DFT results

Zr2AuAl [Pmmm]
functional: DFT-r2SCAN
interband imaginary permittivity ε″ at 0.5 eV: 57
interband imaginary permittivity ε″ at 0.75 eV: 36
interband imaginary permittivity ε″ at 1 eV: 28
interband imaginary permittivity ε″ at 1.25 eV: 22
interband imaginary permittivity ε″ at 1.5 eV: 20
interband imaginary permittivity ε″ at 2 eV: 18

lanthanum rhodium platinum germanide (La3Rh2Pt2Ge4) [Immm]
functional: DFT-r2SCAN
interband imaginary permittivity ε″ at 0.5 eV: 48
interband imaginary permittivity ε″ at 0.75 eV: 32
interband imaginary permittivity ε″ at 1 eV: 36
interband imaginary permittivity ε″ at 1.25 eV: 23
interband imaginary permittivity ε″ at 1.5 eV: 17
interband imaginary permittivity ε″ at 2 eV: 12

magnesium platinum gallium boride (Mg2Pt5GaB2) [P4/mbm]
functional: DFT-r2SCAN
interband imaginary permittivity ε″ at 3 eV: 10
interband imaginary permittivity ε″ at 5 eV: 6.6

Co5Ir4 intermetallic [I4/mmm]
functional: DFT-r2SCAN
interband imaginary permittivity ε″ at 3 eV: 17
interband imaginary permittivity ε″ at 5 eV: 6.5

PtAsSe [P213]
functional: DFT-r2SCAN
interband imaginary permittivity ε″ at 0.5 eV: 74
interband imaginary permittivity ε″ at 0.75 eV: 31
interband imaginary permittivity ε″ at 1 eV: 12
interband imaginary permittivity ε″ at 1.25 eV: 12
interband imaginary permittivity ε″ at 1.5 eV: 10
interband imaginary permittivity ε″ at 2 eV: 9.3

SrAg5 intermetallic [P6/mmm]
functional: DFT-r2SCAN
interband imaginary permittivity ε″ at 3 eV: 1.6
interband imaginary permittivity ε″ at 5 eV: 3.9

LaHfNbIr2 [I-4m2]
functional: DFT-r2SCAN
interband imaginary permittivity ε″ at 0.5 eV: 37
interband imaginary permittivity ε″ at 0.75 eV: 31
interband imaginary permittivity ε″ at 1 eV: 25
interband imaginary permittivity ε″ at 1.25 eV: 23
interband imaginary permittivity ε″ at 1.5 eV: 21
interband imaginary permittivity ε″ at 2 eV: 23

Mg4NiSn intermetallic [Immm]
functional: DFT-r2SCAN
interband imaginary permittivity ε″ at 3 eV: 15
interband imaginary permittivity ε″ at 5 eV: 2.8